PET-OMAD-S+D3(BJ) (machine-learned potential) gives Al4Se3S3 (P1) a bulk modulus of 41 GPa. DFT (r2SCAN) predicts that the strontium calcium oxide SrCa₅O₆ (C2/m) (-1% biaxial strain in the (001) plane) has an E(ε) − E(0) of 2.152 meV/atom and an average in-plane normal stress (+ tensile, − compressive) of -2.433 GPa.